DFT results

| Compound | Case | Theory | Remark | Result |
|---|---|---|---|---|
| a-InGaZnO4 at a low density of 4.75 g/cm³ | O atom (neighbours Zn at 2.01 Å (which has 4 O), Zn at 2.02 Å (4 O), In at 2.09 Å (6 O), In at 2.57 Å (6 O)), defect-free, quenched sample 7, 1 eV broadening, energy scale calibrated to ZnO's measured peak | r2SCAN with a full core hole | such values missed their lab check; a learned potential made the glass | leading-edge position of the O K-edge XAS at σ_abs = 0.25 Mb 531.42 eV; E_centroid (O K-edge XAS, 528–548 eV) 538.06 eV; E_peak (O K-edge XAS, peak 1 of 2) 534.2 eV; O K-edge NEXAFS peak energy (2nd peak out of 2) 541.6 eV |
| hydroxyl-terminated α-Al2O3(0001), 15.3 bridging OH per nm² | reaction O-AlBr2* + H2O → O-AlBr(OH)* + HBr (co-reactant's ligand exchange; following O-H* + AlBr3 → O-AlBr2* + HBr; the grafted Al is bonded to one O and two OH of the surface), 1.37 nm² cell | RPBE//r2SCAN+rVV10 | r2SCAN+rVV10 missed its lab check on barriers; a lower path may exist; the saddle may be that of another motion | activation barrier from the adsorbed state 0.36 eV; relative energy of the transition state (zero = separated reactants) 0.11 eV; reverse barrier (from the adsorbed state) 0.24 eV |